Simulation summary

| Formula | System | Method | Remark | ¹⁷O a_iso [MHz] | Smallest-magnitude principal component of the oxygen-17 hyperfine interaction [MHz] | ¹⁷O hyperfine principal value (intermediate in magnitude) [MHz] | Largest-magnitude ¹⁷O A-tensor principal component [MHz] |
|---|---|---|---|---|---|---|---|
| low-density amorphous InGaZnO4 (5.24 g/cm³) | O atom (neighbours Ga at 1.85 Å (which has 3 O), In at 2.05 Å (5 O), In at 2.15 Å (5 O); 2.79 Å from the defect) at an O vacancy (charge +1; the missing O was bonded to 1 Ga and 3 Zn; nearest metals Ga at 1.8 Å, Zn at 2.5 Å, Zn at 2.5 Å, Zn at 2.7 Å and Zn at 3.7 Å) | LAK on r²SCAN geometries | not checked against measurements; a learned potential made the glass; this form is never the stable one in HSE06 | -69.4 | -56.2 | -56.6 | -95.5 |